Computed values

VCaP2O7 [P-1]; r2SCAN+U shifted to the HSE06 gap; photon energy at which the direct absorption coefficient reaches 1 μm⁻¹ 4.70 eV; calculated absorption onset energy minus bandgap 0.47 eV; photon energy at which the direct absorption coefficient reaches 10 μm⁻¹ 8.17 eV; absorption coefficient at 589 nm from direct transitions 0.00 per μm; η_max of an ideal 0.5 μm thick solar cell (direct transitions only) 0.0 %